First-principles data

Task: estimate the r2SCAN+rVV10 result for Br₄LiPt (P2₁/c, no. 14).
Answer: effective hole mass for density of states calculations 9.6 m0, valence band effective density of states N_v at 300 K 7.4e+20 per cm³ and energy separation to the next valence band of the same spin 0.00 eV

Task: estimate the DFT-r2SCAN result for Fe₄MoV₅ (P4/mmm, no. 123).
Answer: Re(ε) at 633 nm 4.9 and imaginary part of the dielectric constant at a wavelength of 633 nm 24

Q: What does DFT-r2SCAN give for Ge₂LaMgZn (I4̄m2, no. 119)?
A: The principal EFG component V_zz at the Ge site is 11.4 ×10²¹ V/m², the EFG asymmetry (Ge) is 0.89, the absolute value of eQV_zz/h at the germanium nucleus is 54.0 MHz and the highest zero-field quadrupole resonance frequency of the Ge nuclei is 8.40 MHz.

Task: estimate the DFT-r2SCAN result for HInK₂O₁₁Si₄ (P2₁/m, no. 11).
Answer: conduction-band effective mass 0.51 m0

Q: What does r2SCAN+rVV10 shifted to the HSE06 gap give for Bi₃LaSe₆ (P2₁/m, no. 11)?
A: The calculated offset of the absorption onset above the band gap is 0.22 eV, the direct absorption edge (α = 10 μm⁻¹) is 2.32 eV, the α at 589 nm (direct transitions only) is 4.4 per μm and the photovoltaic efficiency limit of a 0.5 μm film from direct optical transitions is 23.8 %.

Q: What does r2SCAN+rVV10 give for AgCsS₃Zr (P2₁/m, no. 11)?
A: The S 3p-band center vs. VBM (occupied states) is -2.64 eV.

Q: What does r2SCAN+rVV10 give for C₆H₄O₂N₂ (P1̄, no. 2)?
A: The E_f is 0.07 eV atom⁻¹.

Q: What does DFT-r2SCAN give for Ge₂LuNi₂ (I4/mmm, no. 139)?
A: The width of the hyperbolic region is 0.00 eV and the average interband ε₂ between 800 and 2500 nm is 25.

Q: What does r2SCAN+rVV10 give for AuBr₂Cl₄Cs₂Cu (I4/mmm, no. 139)?
A: The volume per atom is 28.5 A^3/atom.

Task: estimate the DFT-r2SCAN result for InLi₄O₈Rh₃ (R3̄m, no. 166).
Answer: mean net atomic charge of Li from Bader analysis 0.91 e, mean net atomic charge of In from Bader analysis 1.89 e, mean net atomic charge of Rh from Bader analysis 1.28 e and mean net atomic charge of O from Bader analysis -1.17 e

Task: estimate the r2SCAN+rVV10 result for Ag₃Te₄TlZr (P4̄3m, no. 215).
Answer: first-neighbor distance r(Zr–Te) 2.73 Å, first-neighbor distance r(Ag–Te) 2.87 Å and first-neighbor distance r(Tl–Te) 3.13 Å

Task: estimate the DFT-r2SCAN result for As₄Ca₃Ni₄ (Pmmm, no. 47).
Answer: E_f -0.80 eV atom⁻¹

Task: estimate the r2SCAN+rVV10 result for ordered In₀.₂Al₀.₈Sb (Imm2, no. 44).
Answer: average QTAIM atomic volume of In 26.5 Å3, average QTAIM atomic volume of Al 10.3 Å3 and average QTAIM atomic volume of Sb 46.8 Å3

Q: What does r2SCAN+rVV10 give for Na2C6O4Br2·4H2O (P-1)?
A: The 24 component of the elastic stiffness tensor in Voigt notation is -0.6 GPa, the 25 component of the elastic stiffness tensor in Voigt notation is -0.1 GPa, the 26 component of the elastic stiffness tensor in Voigt notation is -4.5 GPa, the 34 component of the elastic stiffness tensor in Voigt notation is -4.0 GPa, the 35 component of the elastic stiffness tensor in Voigt notation is -14.9 GPa and the 36 component of the elastic stiffness tensor in Voigt notation is -2.5 GPa.

Task: estimate the DFT-r2SCAN result for EuHf₂O₆Sr (Cmmm, no. 65).
Answer: volume per atom 13.7 A^3/atom

Task: estimate the r2SCAN+rVV10 result for CaHf₄Se₈ (R3̄m, no. 166).
Answer: N(E_F) including spin-orbit coupling 0.31 per eV per atom